Q: What does DFT-r2SCAN give for Cu₅Ag₂ [No. 139]?
A: The reflectivity for light of wavelength 450 nm is 63 %, the reflectivity for light of wavelength 550 nm is 69 %, the reflectivity for light of wavelength 633 nm is 79 % and the reflectivity for light of wavelength 650 nm is 81 %.

Task: estimate the r2SCAN+rVV10 result for FeAlSb₆ [No. 12].
Answer: DOS(EF) 0.33 per eV per atom